DFT results

compound, symmetry, system, theory, remark, result
CdHg2S4Zn, R3m, "Ga dopant on a Zn site, 1 in 4", vdW-DF3-opt1, doubtful: it includes the strain energy of another functional's geometry, ΔE_sub 0.68 eV
AsBaSc, P4/nmm, -, r²SCAN, -, a-axis lattice constant 4.351 angstrom; c 10.74 angstrom; density 4.201 g cm⁻³; mean nearest-neighbour (NN) spacing 2.993 angstrom; shortest nearest-neighbor distance 2.774 angstrom
CrMn4Nb5, P4/mmm, -, PET-OMat-S (machine-learned potential), -, mean atomic volume 14.6 A^3/atom
Br4Sb4SeTe3, P3m1, -, rVV10, -, mean atomic volume 33.1 A^3/atom